{"compound": "third intermediate in the aqueous cleavage of the Si-N bond of Si(NHSiH3)2F-NHSiH3 (a cluster model of silicon nitride) by water (helped by ethylenediamine)", "system": "3 further explicit waters, etchant at 1 mol/L, associative path; at this point: adduct", "method": "ωB97M-V/SMD//B3LYP-D4", "Si-N Wiberg bond order (bond to the leaving group)": 0.40, "intrinsic atomic orbital charge on the central Si [e]": 1.77, "intrinsic atomic orbital charge on the leaving N [e]": -0.94, "Si-O Wiberg bond order (new bond)": 0.69}
{"compound": "the second intermediate in the aqueous cleavage of the Si-N bond of Si(OH)2-NH in the ring Si(OH)2NH(SiH2NH)2 (a cluster model of silicon nitride) by HF with H3O⁺", "system": "3 further explicit waters, etchant at 1 mol/L, its parts already together, associative path; at this point: adduct", "method": "ωB97M-V/SMD//B3LYP-D4", "Si-N Wiberg bond order (bond to the leaving group)": 0.42, "intrinsic atomic orbital charge on the central Si [e]": 1.88, "intrinsic atomic orbital charge on the leaving N [e]": -0.95, "Si-F Wiberg bond order (new bond)": 0.53}
{"compound": "the third intermediate in the aqueous cleavage of the Si-N bond of Si(NH2)2F-NHSiH3 (a cluster model of silicon nitride) by HF with acetic acid", "system": "3 further explicit waters, etchant at 1 mol/L, its parts already together, associative path; at this point: adduct", "method": "ωB97M-V/SMD//B3LYP-D4", "Si-N Wiberg bond order (bond to the leaving group)": 0.67, "intrinsic atomic orbital charge on the central Si [e]": 1.85, "intrinsic atomic orbital charge on the leaving N [e]": -1.20, "Si-O Wiberg bond order (new bond)": 0.44}
{"compound": "first transition state in the aqueous cleavage of the Si-N bond of Si(OH)2-NH in the ring Si(OH)2NH(SiH2NH)2 (a cluster model of silicon nitride) by F⁻", "system": "3 further explicit waters, etchant at 1 mol/L, associative path; at this point: Si-F forms", "method": "ωB97M-V/SMD//B3LYP-D4", "Si-N Wiberg bond order (bond to the leaving group)": 0.70, "intrinsic atomic orbital charge on the central Si [e]": 1.81, "intrinsic atomic orbital charge on the leaving N [e]": -1.18, "Si-F Wiberg bond order (forming bond)": 0.22}
{"compound": "third transition state for Si–N bond breaking in silicon nitride wet etching by aqueous NH2O⁻ (cluster model Si(NHSiH3)2(OH)-NHSiH3)", "system": "3 further explicit waters, etchant at 1 mol/L, associative path; at this point: Si-N breaks", "method": "ωB97M-V/SMD//B3LYP-D4", "Si-N Wiberg bond order (bond to the leaving group)": 0.26, "intrinsic atomic orbital charge on the central Si [e]": 1.76, "intrinsic atomic orbital charge on the leaving N [e]": -0.97}
{"compound": "fourth intermediate in the aqueous cleavage of the Si-N bond of Si(NH2)2-NH in the ring Si(NH2)2NH(SiH2NH)2 (a cluster model of silicon nitride) by water (helped by H3PO4)", "system": "3 further explicit waters, etchant at 1 mol/L, associative path; at this point: adduct", "method": "ωB97M-V/SMD//B3LYP-D4", "Si-N Wiberg bond order (bond to the leaving group)": 0.46, "intrinsic atomic orbital charge on the central Si [e]": 1.73, "intrinsic atomic orbital charge on the leaving N [e]": -0.96, "Si-O Wiberg bond order (new bond)": 0.72}
{"compound": "the third intermediate in the aqueous cleavage of the Si-N bond of Si(SiH3)(NH2)2-NHSiH3 (a cluster model of silicon-rich nitride) by water (helped by H3PO4)", "system": "3 further explicit waters, etchant at 1 mol/L, associative path; at this point: adduct", "method": "ωB97M-V/SMD//B3LYP-D4", "Si-N Wiberg bond order (bond to the leaving group)": 0.45, "intrinsic atomic orbital charge on the central Si [e]": 1.35, "intrinsic atomic orbital charge on the leaving N [e]": -0.95, "Si-O Wiberg bond order (new bond)": 0.80}
{"compound": "TS3 (Si–N hydrolysis assisted by NH3, Si nitride model cluster Si(NH2)3-NH2, aqueous phase)", "system": "3 further explicit waters, etchant at 1 mol/L, associative path; at this point: Si-N breaks", "method": "ωB97M-V/SMD//B3LYP-D4", "Si-N Wiberg bond order (bond to the leaving group)": 0.20, "intrinsic atomic orbital charge on the central Si [e]": 1.76, "intrinsic atomic orbital charge on the leaving N [e]": -0.82}
{"compound": "second transition structure in the reaction where the HF2⁻ anion cleaves the Si–N bond of Si(NH2)2(OH)–NH2 (a molecular model of silicon nitride) in water", "system": "3 further explicit waters, etchant at 1 mol/L, associative path; at this point: Si-N breaks", "method": "ωB97M-V/SMD//B3LYP-D4", "Si-N Wiberg bond order (bond to the leaving group)": 0.08, "intrinsic atomic orbital charge on the central Si [e]": 1.88, "intrinsic atomic orbital charge on the leaving N [e]": -0.86}
{"compound": "first intermediate formed when water, aided by H2SO4, cleaves the Si-N bond of the silicon nitride model cluster Si(OH)3-N(SiH3)2 in aqueous solution", "system": "3 further explicit waters, etchant at 1 mol/L, its parts already together, associative path; at this point: adduct", "method": "ωB97M-V/SMD//B3LYP-D4", "Si-N Wiberg bond order (bond to the leaving group)": 0.42, "intrinsic atomic orbital charge on the central Si [e]": 1.85, "intrinsic atomic orbital charge on the leaving N [e]": -1.09}
{"compound": "second saddle point on the pathway for aqueous-phase Si–N cleavage by H3PO4 in a Si(NH2)2F–N(SiH3)2 cluster representing silicon nitride", "system": "3 further explicit waters, etchant at 1 mol/L, associative path; at this point: 2 H transfers", "method": "ωB97M-V/SMD//B3LYP-D4", "Si-N Wiberg bond order (bond to the leaving group)": 0.77, "intrinsic atomic orbital charge on the central Si [e]": 1.82, "intrinsic atomic orbital charge on the leaving N [e]": -1.31}
{"compound": "third transition state in the aqueous cleavage of the Si-N bond of Si(OH)3-N(SiH3)2 (a cluster model of silicon nitride) by NH2OH (by its O)", "system": "3 further explicit waters, etchant at 1 mol/L, associative path; at this point: Si-N breaks", "method": "ωB97M-V/SMD//B3LYP-D4", "Si-N Wiberg bond order (bond to the leaving group)": 0.23, "intrinsic atomic orbital charge on the central Si [e]": 1.87, "intrinsic atomic orbital charge on the leaving N [e]": -1.13}
{"compound": "first transition state in the aqueous cleavage of the Si-N bond of Si(OH)2-NH in the ring Si(OH)2NH(SiH2NH)3 (a cluster model of silicon nitride) by HF", "system": "3 further explicit waters, etchant at 1 mol/L, associative path; at this point: Si-F forms", "method": "ωB97M-V/SMD//B3LYP-D4", "Si-N Wiberg bond order (bond to the leaving group)": 0.76, "intrinsic atomic orbital charge on the central Si [e]": 1.84, "intrinsic atomic orbital charge on the leaving N [e]": -1.20, "Si-F Wiberg bond order (forming bond)": 0.17}
{"compound": "the fourth intermediate in the aqueous cleavage of the Si-N bond of Si(NH2)2F-NHSiH3 (a cluster model of silicon nitride) by water", "system": "2 further explicit waters, in pure water, associative path; at this point: adduct", "method": "ωB97M-V/SMD//B3LYP-D4", "Si-N Wiberg bond order (bond to the leaving group)": 0.39, "intrinsic atomic orbital charge on the central Si [e]": 1.80, "intrinsic atomic orbital charge on the leaving N [e]": -0.93, "Si-O Wiberg bond order (new bond)": 0.91}
{"compound": "second saddle point on the pathway for aqueous-phase Si–N cleavage by HF in a Si(NHSiH3)F2–NHSiH3 cluster representing silicon nitride", "system": "3 further explicit waters, etchant at 1 mol/L, associative path; at this point: H transfer", "method": "ωB97M-V/SMD//B3LYP-D4", "Si-N Wiberg bond order (bond to the leaving group)": 0.62, "intrinsic atomic orbital charge on the central Si [e]": 1.92, "intrinsic atomic orbital charge on the leaving N [e]": -1.09}
{"compound": "third intermediate in the aqueous cleavage of the Si-N bond of Si(NHSiH3)(OSiH3)(OH)-NHSiH3 (a cluster model of silicon oxynitride) by acid hydrolysis with H3O⁺", "system": "3 further explicit waters, etchant at 1 mol/L, associative path; at this point: adduct", "method": "ωB97M-V/SMD//B3LYP-D4", "Si-N Wiberg bond order (bond to the leaving group)": 0.43, "intrinsic atomic orbital charge on the central Si [e]": 1.83, "intrinsic atomic orbital charge on the leaving N [e]": -0.92}
{"compound": "the fourth intermediate in the aqueous cleavage of the Si-N bond of Si(OSiH3)2(NH2)-NHSiH3 (a cluster model of silicon oxynitride) by HF2⁻", "system": "3 further explicit waters, etchant at 1 mol/L, associative path; at this point: adduct", "method": "ωB97M-V/SMD//B3LYP-D4", "Si-N Wiberg bond order (bond to the leaving group)": 0.40, "intrinsic atomic orbital charge on the central Si [e]": 1.83, "intrinsic atomic orbital charge on the leaving N [e]": -0.92}
{"compound": "eighth transition state in the aqueous cleavage of the Si-N bond of Si(NH2)2F-NHSiH3 (a cluster model of silicon nitride) by water (helped by H3PO4)", "system": "3 further explicit waters, etchant at 1 mol/L, associative path; at this point: Si-N breaks", "method": "ωB97M-V/SMD//B3LYP-D4", "Si-N Wiberg bond order (bond to the leaving group)": 0.07, "intrinsic atomic orbital charge on the central Si [e]": 1.88, "intrinsic atomic orbital charge on the leaving N [e]": -1.01}
{"compound": "first intermediate on the Si–N cleavage pathway for OH⁻ attack on the SiN_x model cluster Si(NHSiH3)2(NH2)-NH2 in water", "system": "3 further explicit waters, etchant at 1 mol/L, associative path; at this point: adduct", "method": "ωB97M-V/SMD//B3LYP-D4", "Si-N Wiberg bond order (bond to the leaving group)": 0.69, "intrinsic atomic orbital charge on the central Si [e]": 1.70, "intrinsic atomic orbital charge on the leaving N [e]": -0.98, "Si-O Wiberg bond order (new bond)": 0.48}
{"compound": "second transition structure in the reaction where the NH2O⁻ anion cleaves the Si–N bond of SiF3–N(SiH3)2 (a molecular model of silicon nitride) in water", "system": "3 further explicit waters, etchant at 1 mol/L, associative path; at this point: Si-O forms and H transfer", "method": "ωB97M-V/SMD//B3LYP-D4", "Si-N Wiberg bond order (bond to the leaving group)": 0.69, "intrinsic atomic orbital charge on the central Si [e]": 1.93, "intrinsic atomic orbital charge on the leaving N [e]": -1.34, "Si-O Wiberg bond order (forming bond)": 0.07}
{"compound": "the fourth transition state in the aqueous cleavage of the Si-N bond of Si(NH2)3-NHSiH3 (a cluster model of silicon nitride) by water (helped by H2SO4)", "system": "3 further explicit waters, etchant at 1 mol/L, its parts already together, associative path; at this point: Si-O forms", "method": "ωB97M-V/SMD//B3LYP-D4", "Si-N Wiberg bond order (bond to the leaving group)": 0.81, "intrinsic atomic orbital charge on the central Si [e]": 1.76, "intrinsic atomic orbital charge on the leaving N [e]": -1.19, "Si-O Wiberg bond order (forming bond)": 0.07}
{"compound": "the seventh transition state in the aqueous cleavage of the Si-N bond of Si(NH2)2F-N(SiH3)2 (a cluster model of silicon nitride) by water (helped by H3PO4)", "system": "3 further explicit waters, etchant at 1 mol/L, associative path; at this point: Si-N breaks", "method": "ωB97M-V/SMD//B3LYP-D4", "Si-N Wiberg bond order (bond to the leaving group)": 0.12, "intrinsic atomic orbital charge on the central Si [e]": 1.86, "intrinsic atomic orbital charge on the leaving N [e]": -1.16}
{"compound": "second intermediate minimum on the reaction profile for Si–N scission by OH⁻ in the water-solvated silicon nitride model cluster Si(NHSiH3)F2-NHSiH3", "system": "3 further explicit waters, etchant at 1 mol/L, associative path; at this point: adduct", "method": "ωB97M-V/SMD//B3LYP-D4", "Si-N Wiberg bond order (bond to the leaving group)": 0.41, "intrinsic atomic orbital charge on the central Si [e]": 1.88, "intrinsic atomic orbital charge on the leaving N [e]": -0.95, "Si-O Wiberg bond order (new bond)": 0.79}
{"compound": "first intermediate in the aqueous cleavage of the Si-N bond of Si(OH)3-NH2 (a cluster model of silicon nitride) by F⁻", "system": "2 further explicit waters, etchant at 1 mol/L, associative path; at this point: adduct", "method": "ωB97M-V/SMD//B3LYP-D4", "Si-N Wiberg bond order (bond to the leaving group)": 0.71, "intrinsic atomic orbital charge on the central Si [e]": 1.86, "intrinsic atomic orbital charge on the leaving N [e]": -1.01, "Si-F Wiberg bond order (new bond)": 0.45}
{"compound": "the fourth transition state in the aqueous cleavage of the Si-N bond of SiF3-NH2 (a cluster model of silicon nitride) by HF2⁻", "system": "3 further explicit waters, etchant at 1 mol/L, associative path; at this point: Si-N breaks and H transfer", "method": "ωB97M-V/SMD//B3LYP-D4", "Si-N Wiberg bond order (bond to the leaving group)": 0.06, "intrinsic atomic orbital charge on the central Si [e]": 2.04, "intrinsic atomic orbital charge on the leaving N [e]": -0.87}
{"compound": "the second transition state in the aqueous cleavage of the Si-N bond of Si(NH2)3-NH2 (a cluster model of silicon nitride) by water (helped by H2PO4⁻)", "system": "3 further explicit waters, etchant at 1 mol/L, associative path; at this point: 2 H transfers", "method": "ωB97M-V/SMD//B3LYP-D4", "Si-N Wiberg bond order (bond to the leaving group)": 0.41, "intrinsic atomic orbital charge on the central Si [e]": 1.73, "intrinsic atomic orbital charge on the leaving N [e]": -0.76}
{"compound": "fourth transition state in the aqueous cleavage of the Si-N bond of SiF3-NHSiH3 (a cluster model of silicon nitride) by HF with acetic acid", "system": "3 further explicit waters, etchant at 1 mol/L, its parts already together, associative path; at this point: Si-N breaks and H transfer", "method": "ωB97M-V/SMD//B3LYP-D4", "Si-N Wiberg bond order (bond to the leaving group)": 0.04, "intrinsic atomic orbital charge on the central Si [e]": 2.04, "intrinsic atomic orbital charge on the leaving N [e]": -1.02}
{"compound": "the second intermediate in the aqueous cleavage of the Si-N bond of SiH2(NH2)-NHSiH3 (a cluster model of hydrogen-rich nitride or polysilazane) by H3PO4", "system": "3 further explicit waters, etchant at 1 mol/L, associative path; at this point: adduct", "method": "ωB97M-V/SMD//B3LYP-D4", "Si-N Wiberg bond order (bond to the leaving group)": 0.43, "intrinsic atomic orbital charge on the central Si [e]": 1.27, "intrinsic atomic orbital charge on the leaving N [e]": -0.94, "Si-O Wiberg bond order (new bond)": 0.67}
{"compound": "third intermediate in the aqueous cleavage of the Si-N bond of Si(NH2)3-N(CH3)SiH3 (a cluster model of SiCN) by H3PO4", "system": "3 further explicit waters, etchant at 1 mol/L, associative path; at this point: adduct", "method": "ωB97M-V/SMD//B3LYP-D4", "Si-N Wiberg bond order (bond to the leaving group)": 0.43, "intrinsic atomic orbital charge on the central Si [e]": 1.72, "intrinsic atomic orbital charge on the leaving N [e]": -0.78, "Si-O Wiberg bond order (new bond)": 0.62}
{"compound": "second intermediate in the aqueous cleavage of the Si-N bond of Si(OH)2-NH in the ring Si(OH)2NH(SiH2NH)2 (a cluster model of silicon nitride) by acid hydrolysis with H3O⁺", "system": "3 further explicit waters, etchant at 1 mol/L, associative path; at this point: adduct", "method": "ωB97M-V/SMD//B3LYP-D4", "Si-N Wiberg bond order (bond to the leaving group)": 0.32, "intrinsic atomic orbital charge on the central Si [e]": 1.82, "intrinsic atomic orbital charge on the leaving N [e]": -0.96}
{"compound": "the third transition state in the aqueous cleavage of the Si-N bond of Si(OSiH3)2(OH)-NHSiH3 (a cluster model of silicon oxynitride) by HF", "system": "3 further explicit waters, etchant at 1 mol/L, associative path; at this point: Si-N breaks", "method": "ωB97M-V/SMD//B3LYP-D4", "Si-N Wiberg bond order (bond to the leaving group)": 0.16, "intrinsic atomic orbital charge on the central Si [e]": 1.95, "intrinsic atomic orbital charge on the leaving N [e]": -0.99}
{"compound": "the second transition state in the aqueous cleavage of the Si-N bond of Si(NH2)3-NHSi(NH2)3 (a cluster model of silicon nitride) by HF with H3O⁺", "system": "3 further explicit waters, etchant at 1 mol/L, its parts already together, associative path; at this point: H transfer", "method": "ωB97M-V/SMD//B3LYP-D4", "Si-N Wiberg bond order (bond to the leaving group)": 0.76, "intrinsic atomic orbital charge on the central Si [e]": 1.78, "intrinsic atomic orbital charge on the leaving N [e]": -1.19}